First-principles data

- rhombohedral Ga1 Ni1 O6 Si2 in #146, R3 order with 50% unlike pairs: PBEsol+DMFT largest lasting moment of a d shell in the paramagnet 1.872 μB, largest instantaneous moment of a d shell 1.910 μB
- B2 lead(II) selenide, at 4 GPa: hybrid DFT (HSE06) calculated band gap 0.00 eV [observed: PbSe (cubic, Fm-3m) at ambient pressure: band gap = 0.27 eV (300 K)]